Computed values

formula & space group & system & theory & remark & result \\
\hline
the gas-phase abstraction Co(Me-amd)2 + CH3 → Co(CH3NC(CH2)NCH3)(Me-amd) + CH4 & - & Me-amd: N,N'-dimethylacetamidinate & PW6B95-D3(BJ)//ωB97X-D3(BJ) & the same calculation in ωB97M-V missed its lab check on activation energies & activation enthalpy at 298 K (from separated reactants, quintet path) 33.9 kJ/mol \\
In-Ga-O in the amorphous phase (In:Ga at. ratio 1:2) & - & O atom (bonded to 3 Ga at 1.89 to 1.90 Å), defect-free, quenched sample 6 & r²SCAN & such values missed their lab check; a learned potential made the glass & quadrupole coupling C_Q of ¹⁷O 5.94 MHz; field-gradient asymmetry η 0.20 \\
MgO & Fm-3m & Ga on Mg's site next to Li on Mg's site, charge -1, spin 1/2, about C2v symmetry, nucleus: O with 5 Mg at 2.02 to 2.10 Å, 2.34 Å from the atom with the most spin, mean of 2 alike & HSE06 & this charge is never the stable one & principal ¹⁷O hyperfine value (smallest in size) -114 MHz; principal ¹⁷O hyperfine value (middle in size) -114 MHz; principal ¹⁷O hyperfine value (largest in size) -148 MHz; core-polarization part of the isotropic ¹⁷O hyperfine coupling 7.16 MHz \\
an adatom of I on free-standing monolayer 2H-MoTe2 & - & - & rev-vdW-DF2 & not checked against measurements & binding energy of the free neutral atom to the sheet (positive if bound) 0.97 eV \\